Simulation summary

Within RPBE-D3//r2SCAN+rVV10, AlMe3 adsorbed on Si0.5Ge0.5(100)-(2×1), with one Cl on each dimer atom (molecular adsorption, coverage 0.82 nm⁻²) (remark: not checked against measurements; one random arrangement of the alloy; at best metastable, as a reacted form is lower in r2SCAN+rVV10) is found to have a ΔE_ads relative to ½ Al2(CH3)6(g) of 0.09 eV.